DFT results

Crystal, Space group, Method, Theoretical lowest direct bandgap [eV]
Ga4GeSe7, Pc, r2SCAN+rVV10, 2.12